DFT results

A15 Nb3Te, arsenic dopant on a niobium site (As(Nb)), 8.33% As doping
functional: DFT-LDA
average DOS within approximately ±0.4 eV of the Fermi level: 0.630 states/eV per atom

Ca2MgRuO6 (C2/m), lithium dopant on a magnesium site (Li(Mg)), site fraction 1/4
functional: r2SCAN+rVV10
average DOS within approximately ±0.4 eV of the Fermi level: 0.296 states/eV per atom
spin polarization P close to the Fermi level: 96.49 %
cell spin magnetic moment: 7 Bohr magnetons
maximum local spin moment: 1.065 Bohr magnetons

NbMoWSe6 (Cm)
functional: HSE06+D3(BJ)
average DOS within approximately ±0.4 eV of the Fermi level: 0.275 states/eV per atom

Co5Se8 (I-4m2), neutral cobalt vacancy (V(Co)) (6-fold site), 26 atoms/cell
functional: mBEEF
average DOS within approximately ±0.4 eV of the Fermi level: 0.459 states/eV per atom

V2Ru3 (I4/mmm), titanium dopant on a vanadium site (Ti(V)), site fraction 1/10
functional: r2SCAN+rVV10
average DOS within approximately ±0.4 eV of the Fermi level: 0.770 states/eV per atom

ZrCoNiSn (F-43m), iridium dopant on a cobalt site (Ir(Co)), site fraction 1/8
functional: hybrid DFT (HSE06)
average DOS within approximately ±0.4 eV of the Fermi level: 0.633 states/eV per atom

ZrPd5Zn4 (P4/mmm), Hg substituting for Zn (site 2 of 2), 1 in 16
functional: r2SCAN-L
average DOS within approximately ±0.4 eV of the Fermi level: 0.443 states/eV per atom

Nb4NiGa (P4/mcc)
functional: hybrid DFT (HSE06)
average DOS within approximately ±0.4 eV of the Fermi level: 0.572 states/eV per atom